First-principles data

According to DFT (r2SCAN), SrAgGa3 (I-4m2) has an unscreened Drude plasma frequency ħω_p of 5.51 eV, a smallest principal Drude plasma energy ħω_p of 5.28 eV, a lowest plasmon energy of 12.95 eV, a solar absorptance at zero transmittance of 40 %, a luminous transmittance T_lum for a 10 nm thin film of 18 % and a hyperbolic bandwidth of 0.00 eV.
According to DFT (r2SCAN), Mg3Ni2Ir3B (P-62m) has an unscreened Drude plasma frequency ħω_p of 4.12 eV, a smallest principal Drude plasma energy ħω_p of 3.22 eV, a lowest plasmon energy of 19.14 eV, a −ε′/ε″ (633 nm) of 0.01, a solar absorptance at zero transmittance of 40 % and a luminous transmittance T_lum for a 10 nm thin film of 24 %.
At the DFT (r2SCAN) level, Cu1 La1 Si3 Sr1 (Fmmm) shows an unscreened Drude plasma frequency ħω_p of 2.93 eV, a smallest principal Drude plasma energy ħω_p of 2.08 eV, a lowest plasmon energy of 13.57 eV, a solar absorptance at zero transmittance of 55 %, a luminous transmittance T_lum for a 10 nm thin film of 27 % and a hyperbolic bandwidth of 0.00 eV.
According to DFT (r2SCAN), Ga3 Ge4 Mg1 Sr2 (P-4m2) has an unscreened Drude plasma frequency ħω_p of 5.41 eV, a smallest principal Drude plasma energy ħω_p of 1.52 eV, a lowest plasmon energy of 13.29 eV, a solar absorptance at zero transmittance of 41 %, a luminous transmittance T_lum for a 10 nm thin film of 19 % and a hyperbolic bandwidth of 0.95 eV.
At the DFT (r2SCAN) level, Fe3 Pd1 Ti4 (P4/mmm) shows an unscreened Drude plasma frequency ħω_p of 4.96 eV, a smallest principal Drude plasma energy ħω_p of 4.88 eV, a lowest plasmon energy of 14.20 eV, a −ε′/ε″ (633 nm) of 0.13, a solar absorptance at zero transmittance of 42 % and a luminous transmittance T_lum for a 10 nm thin film of 26 %.
According to DFT (r2SCAN), Ba2SrYO4 (P2/m) has an unscreened Drude plasma frequency ħω_p of 3.55 eV, a smallest principal Drude plasma energy ħω_p of 2.59 eV, a lowest plasmon energy of 2.11 eV, an optical transparency window width ΔE above the plasmon of 2.80 eV, a solar absorptance at zero transmittance of 58 % and a luminous transmittance T_lum for a 10 nm thin film of 90 %.
At the DFT (r2SCAN) level, Hf2 Pd4 Sc1 Si4 (Immm) shows an unscreened Drude plasma frequency ħω_p of 2.56 eV, a smallest principal Drude plasma energy ħω_p of 2.00 eV, a lowest plasmon energy of 17.86 eV, a solar absorptance at zero transmittance of 50 %, a luminous transmittance T_lum for a 10 nm thin film of 24 % and a hyperbolic bandwidth of 0.00 eV.
According to DFT (r2SCAN), antiperovskite Ti3AlN has an unscreened Drude plasma frequency ħω_p of 2.14 eV, a lowest plasmon energy of 14.42 eV, a solar absorptance at zero transmittance of 48 %, a luminous transmittance T_lum for a 10 nm thin film of 17 % and an average interband contribution to Im(ε) in the 800–2500 nm range of 27.
At the DFT (r2SCAN) level, Ru3 Sb2 Sc3 Si1 (P-62m) shows an unscreened Drude plasma frequency ħω_p of 3.73 eV, a smallest principal Drude plasma energy ħω_p of 1.15 eV, a lowest plasmon energy of 18.30 eV, a solar absorptance at zero transmittance of 47 %, a luminous transmittance T_lum for a 10 nm thin film of 23 % and a hyperbolic bandwidth of 1.13 eV.
According to DFT (r2SCAN), Al7 Zn5 (Pmm2) has an unscreened Drude plasma frequency ħω_p of 9.53 eV, a smallest principal Drude plasma energy ħω_p of 9.01 eV, a lowest plasmon energy of 14.86 eV, a −ε′/ε″ (633 nm) of 0.85, a solar absorptance at zero transmittance of 12 % and a luminous transmittance T_lum for a 10 nm thin film of 8 %.
According to DFT (r2SCAN), Au4 Pd3 Y1 (I4/mmm) has an unscreened Drude plasma frequency ħω_p of 3.81 eV, a smallest principal Drude plasma energy ħω_p of 3.23 eV, a solar absorptance at zero transmittance of 41 %, a luminous transmittance T_lum for a 10 nm thin film of 25 %, a hyperbolic bandwidth of 0.00 eV and an average interband contribution to Im(ε) in the 800–2500 nm range of 39.
At the r2SCAN+rVV10 level, As1 Ba1 Sb2 (C2/m) shows an unscreened Drude plasma frequency ħω_p of 1.81 eV, a smallest principal Drude plasma energy ħω_p of 1.00 eV, a lowest plasmon energy of 12.57 eV, a solar absorptance at zero transmittance of 59 %, a luminous transmittance T_lum for a 10 nm thin film of 29 % and a hyperbolic bandwidth of 0.14 eV.
According to DFT (r2SCAN), Ba3 Bi1 Sn4 (I4/mcm) has an unscreened Drude plasma frequency ħω_p of 1.86 eV, a smallest principal Drude plasma energy ħω_p of 1.46 eV, a lowest plasmon energy of 10.31 eV, a solar absorptance at zero transmittance of 51 %, a luminous transmittance T_lum for a 10 nm thin film of 31 % and a hyperbolic bandwidth of 0.00 eV.
At the r2SCAN+rVV10 level, Ba1 Ga1 Ni1 Sr1 (R3m) shows an unscreened Drude plasma frequency ħω_p of 3.03 eV, a smallest principal Drude plasma energy ħω_p of 1.62 eV, a lowest plasmon energy of 4.84 eV, an optical transparency window width ΔE above the plasmon of 0.00 eV, a −ε′/ε″ (633 nm) of 0.82 and a solar absorptance at zero transmittance of 40 %.
According to DFT (r2SCAN), Cr1 Ti2 V3 (R-3m) has an unscreened Drude plasma frequency ħω_p of 3.27 eV, a smallest principal Drude plasma energy ħω_p of 3.20 eV, a lowest plasmon energy of 10.17 eV, a −ε′/ε″ (633 nm) of 0.04, a solar absorptance at zero transmittance of 38 % and a luminous transmittance T_lum for a 10 nm thin film of 14 %.
According to DFT (r2SCAN), Ac1 Al3 Pd2 (P6/mmm) has an unscreened Drude plasma frequency ħω_p of 5.65 eV, a smallest principal Drude plasma energy ħω_p of 5.33 eV, a lowest plasmon energy of 13.83 eV, a −ε′/ε″ (633 nm) of 0.19, a solar absorptance at zero transmittance of 39 % and a luminous transmittance T_lum for a 10 nm thin film of 29 %.
At the DFT (r2SCAN) level, MoPt2-type VPt2 shows an unscreened Drude plasma frequency ħω_p of 4.29 eV, a lowest plasmon energy of 12.23 eV, a solar absorptance at zero transmittance of 36 %, a luminous transmittance T_lum for a 10 nm thin film of 10 % and an average interband contribution to Im(ε) in the 800–2500 nm range of 40.
According to DFT (r2SCAN), Al14 Ta1 (P4_2/mnm) has an unscreened Drude plasma frequency ħω_p of 4.78 eV, a smallest principal Drude plasma energy ħω_p of 4.16 eV, a lowest plasmon energy of 16.49 eV, a −ε′/ε″ (633 nm) of 0.67, a solar absorptance at zero transmittance of 21 % and a luminous transmittance T_lum for a 10 nm thin film of 8 %.
According to DFT (r2SCAN), Co4 Ga1 Hf1 (F-43m) has an unscreened Drude plasma frequency ħω_p of 3.40 eV, a lowest plasmon energy of 16.68 eV, a −ε′/ε″ (633 nm) of 0.08, a solar absorptance at zero transmittance of 40 %, a luminous transmittance T_lum for a 10 nm thin film of 18 % and an average interband contribution to Im(ε) in the 800–2500 nm range of 43.
According to DFT (r2SCAN), BaNi2Ga (R-3m) has an unscreened Drude plasma frequency ħω_p of 3.84 eV, a smallest principal Drude plasma energy ħω_p of 1.84 eV, a lowest plasmon energy of 10.49 eV, a −ε′/ε″ (633 nm) of 0.12, a solar absorptance at zero transmittance of 43 % and a luminous transmittance T_lum for a 10 nm thin film of 35 %.
According to DFT (r2SCAN), Ga1 Ru1 (C2/m) has an unscreened Drude plasma frequency ħω_p of 4.28 eV, a smallest principal Drude plasma energy ħω_p of 3.18 eV, a lowest plasmon energy of 19.82 eV, a −ε′/ε″ (633 nm) of 0.02, a solar absorptance at zero transmittance of 39 % and a luminous transmittance T_lum for a 10 nm thin film of 17 %.
According to DFT (r2SCAN), La2Cu15Ag2 (R-3m) has an unscreened Drude plasma frequency ħω_p of 3.62 eV, a smallest principal Drude plasma energy ħω_p of 3.20 eV, a lowest plasmon energy of 8.08 eV, a −ε′/ε″ (633 nm) of 0.84, a solar absorptance at zero transmittance of 29 % and a luminous transmittance T_lum for a 10 nm thin film of 33 %.
At the DFT (r2SCAN) level, B1 Ni4 Sr1 (P6/mmm) shows an unscreened Drude plasma frequency ħω_p of 2.74 eV, a smallest principal Drude plasma energy ħω_p of 2.58 eV, a lowest plasmon energy of 20.04 eV, a −ε′/ε″ (633 nm) of 0.15, a solar absorptance at zero transmittance of 42 % and a luminous transmittance T_lum for a 10 nm thin film of 26 %.
According to DFT (r2SCAN), CaAgSn2 (Cmcm) has an unscreened Drude plasma frequency ħω_p of 4.70 eV, a smallest principal Drude plasma energy ħω_p of 3.80 eV, a lowest plasmon energy of 11.99 eV, a −ε′/ε″ (633 nm) of 0.02, a solar absorptance at zero transmittance of 41 % and a luminous transmittance T_lum for a 10 nm thin film of 26 %.